DFT results

We ran r2SCAN with semicore states on an O atom (bonded to 2 Ga and 1 Zn at 1.82 to 1.94 Å) in amorphous oxide with a metal composition of In:Ga:Zn = 3:1:2 (melt-quench model no. 1, without defects) (remark: such values missed their lab check; a learned potential made the glass) and found that its ¹⁷O quadrupole coupling constant (C_Q) is 5.91 MHz.